| crystal | space group | system | theory | remark | result |
|---|---|---|---|---|---|
| ordered Ba0.75Sr0.25 | P-6m2 | Lu-on-Ba substitution (Lu_Ba) (next to 12 Ba), site fraction 1/27 | GAM | doubtful: it includes the strain energy of another functional's geometry | ΔE_sub 1.16 eV |
| La3RhAg2In3 | P-62m | (10-10)-oriented surface, 6.5 Å thin film | r2SCAN+SOC | doubtful | N(E) within ~0.2 eV of E_F 0.826 states/eV per atom |
| Ca2Ag3In2 | C2/m | - | PET-OMAD-S (machine-learned potential) | - | volume per atom 23.2 A^3/atom |
| AgBiF4 | P4/mmm | - | GGA-PBEsol | - | electron band mass 0.48 m_0 |
| Y2GaTe | Cmcm | (001)-oriented surface, 10.3 Å thin film | r2SCAN+SOC | doubtful: it includes the strain energy of another functional's geometry | specific surface energy 1.08 J/m2 |
| mullite-type Bi2Al4O9 | - | In-on-Al substitution (In_Al) (6-fold site), site fraction 1/8 | GGA-PBEsol | - | ΔE_sub 4.44 eV |
| ZnGa4Al5 | P-1 | Ge-on-Ga substitution (Ge_Ga) (site 2 of 2), site fraction 1/20 | HSE | - | ΔE_sub 0.44 eV |
| Ag3Al2GaS6 | P31m | - | r²SCAN | doubtful | harmonic average of the effective mass of holes over crystal directions 0.668 m_0 |
| SrCu2AsSb | P4/nmm | - | r²SCAN | - | N(E) within ~0.4 eV of E_F 0.341 states/eV per atom |
| FeCl3 | P1 | Se-on-Cl substitution (Se_Cl) (site 3 of 6), site fraction 1/24 | r2SCAN+D3(BJ) | - | a-axis lattice constant 3.699 angstrom; lattice parameter b 6.890 angstrom; unit-cell edge length c 9.276 angstrom; mean dopant-site bond length (CN = 2) 2.403 angstrom; change in average atomic volume -0.110 % |
| InGeTe3 | R-3 | nanosheet, thickness 1 layer | TM | doubtful: it includes the strain energy of another functional's geometry | E_f -0.17 eV atom⁻¹ |
| NpOs2Si2 | I4/mmm | - | GGA-PBEsol | - | N(E) within ~0.2 eV of E_F 2.087 states/eV per atom; degree of spin polarisation around E_F 72.60 %; highest spin magnetic moment among all atomic sites 3.256 Bohr magnetons |
| V6WGe | Pm-3 | Mo-on-W substitution (Mo_W), site fraction 1/4 | PET-OMat-S (machine-learned potential) | - | ΔE_sub 0.04 eV |
| LaPtAs | I41md | - | GGA-PBEsol | - | N(E) within ~0.2 eV of E_F 0.501 states/eV per atom; VRH shear modulus G 41.11 GPa; modulus of elasticity (Hill average) 110.5 GPa; elastic constant C11 164.2 GPa; elastic constant C12 85.84 GPa; elastic constant C13 89.09 GPa |
| Sc2AsS | R-3m | La-on-Sc substitution (La_Sc), site fraction 1/14 | optB88-vdW | doubtful: it includes the strain energy of another functional's geometry | ΔE_sub 0.34 eV |
| Ca2Pd3 | Cmce | (110)-oriented surface, 7.0 Å thin film | r2SCAN+rVV10 | - | specific surface energy 1.38 J/m2 |
| johachidolite (CaAlB3O7) | - | Cd-on-Al substitution (Cd_Al), site fraction 1/4 | optB88-vdW | doubtful: it includes the strain energy of another functional's geometry | ΔE_sub 7.80 eV |
| Li7TaO6 | R3 | Al substituting for Li (site 1 of 3), 1 in 14 | r²SCAN | - | cell spin magnetic moment 2 Bohr magnetons |
| Ti5Si | Cmmm | (100) surface, 9.8 Å film | GGA-PBEsol | - | specific surface energy 1.89 J/m2 |
| CuI | - | neutral I vacancy defect (Vac_I) in a sheet, supercell size: 36 atoms, chemical potential limit: I-rich | r²SCAN | - | formation energy E_f 2.58 eV |
| Co3PtPd2 | C2/m | (100)-oriented surface, 16.4 Å thin film | HSE12s | - | net magnetic moment μ 1.33 Bohr magnetons per atom |
| VCr2Pt8 | Immm | (001)-oriented surface, 5.8 Å thin film | HSE | doubtful: it includes the strain energy of another functional's geometry | specific surface energy 1.85 J/m2 |
| BaBi3 | Pm-3m | Si-on-Bi substitution (Si_Bi), site fraction 1/24 | rev-vdW-DF2 | doubtful: it includes the strain energy of another functional's geometry | ΔE_sub 1.41 eV |
| Ta5W3 | Im-3m | - | BLYP | doubtful | mixing energy relative to W and Ta in the Im-3m structure -74.77 meV per atom |
| CaAgGe2 | P21/m | (010)-oriented surface, 6.4 Å thin film | HISS | doubtful: it includes the strain energy of another functional's geometry | specific surface energy 0.71 J/m2 |
| CrMoAs2 | Pmc21 | (110)-oriented surface, 11.6 Å thin film | GGA-PBEsol | - | N(E) within ~0.2 eV of E_F 0.775 states/eV per atom; degree of spin polarisation around E_F 10.15 %; highest spin magnetic moment among all atomic sites 1.729 Bohr magnetons |
| NiPt | C2/m | Co substituting for Ni (next to 4 Ni and 8 Pt), 1 in 16 | r2SCAN+rVV10 | doubtful: it includes the strain energy of another functional's geometry | ΔE_sub -0.08 eV |
| Fe2Ge | - | slab model of the (10-10) surface, approximately 11 Å thick, with Pt on the outermost Fe sites | GGA-PBEsol | - | net magnetic moment μ 1.19 Bohr magnetons per atom |
| Fe3CoN4 | P-43m | - | HSE | - | N(E) within ~0.4 eV of E_F 0.247 states/eV per atom |
| Ti5Co2 | P-1 | - | DFT-LDA | - | N(E) within ~0.4 eV of E_F 1.129 states/eV per atom |
| ScNi6Si6 | P-31m | Co-on-Ni substitution (Co_Ni), site fraction 1/18 | PET-OMat-S (machine-learned potential) | - | ΔE_sub -0.07 eV |
| kagome-staircase Ni3V2O8 | - | Bi-on-Ni substitution (Bi_Ni) (site 1 of 2), site fraction 1/6 | GGA-PBEsol | - | cell spin magnetic moment 9 Bohr magnetons; highest spin magnetic moment among all atomic sites 1.421 Bohr magnetons |